{"formula": "BiRhO", "sg": "P4/nmm", "xc": "r²SCAN+rVV10", "magnetic moment [μB/atom]": 0.00}
{"formula": "Ba5Sb4Te3", "sg": "C2/m", "xc": "r²SCAN+rVV10", "magnetic moment [μB/atom]": 0.00}
{"formula": "V15N16", "sg": "P-6m2", "xc": "r²SCAN", "magnetic moment [μB/atom]": 0.00}
{"formula": "Ba2SrTi2O7", "sg": "I4/mmm", "xc": "r²SCAN", "magnetic moment [μB/atom]": 0.00}
{"formula": "TlZnScSe3", "sg": "P63mc", "xc": "HSE", "magnetic moment [μB/atom]": 0.00}
{"formula": "SrTa26C27", "sg": "P-3m1", "xc": "r²SCAN", "magnetic moment [μB/atom]": 0.00}
{"formula": "KLiZnGeAs4", "sg": "I-4", "xc": "r²SCAN+rVV10", "magnetic moment [μB/atom]": 0.00}
{"formula": "CsBa3Si4", "sg": "P21/m", "xc": "r²SCAN+rVV10", "magnetic moment [μB/atom]": 0.00}
{"formula": "SmCo2In", "sg": "Pmma", "xc": "r²SCAN", "remark": "4f moments left out; the magnetic order is undecided", "magnetic moment [μB/atom]": 0.00}
{"formula": "Y8Ir3Pd21", "sg": "Fm-3m", "xc": "r²SCAN", "magnetic moment [μB/atom]": 0.00}
{"formula": "ScNi6Ge4", "sg": "P-6m2", "xc": "r²SCAN", "magnetic moment [μB/atom]": 0.00}
{"formula": "Zr2NiGe2PS", "sg": "P4/nmm", "xc": "r²SCAN", "magnetic moment [μB/atom]": 0.00}
{"formula": "CsTlZnB2O5", "sg": "P21/c", "xc": "r²SCAN", "magnetic moment [μB/atom]": 0.00}
{"formula": "Rb5Ti4O6F9", "sg": "C2/m", "xc": "HSE", "magnetic moment [μB/atom]": 0.00}
{"formula": "Na2AgAs", "sg": "Pnma", "xc": "r²SCAN+rVV10", "magnetic moment [μB/atom]": 0.00}
{"formula": "LiTiO2F", "sg": "C2/m", "xc": "r²SCAN+rVV10", "magnetic moment [μB/atom]": 0.00}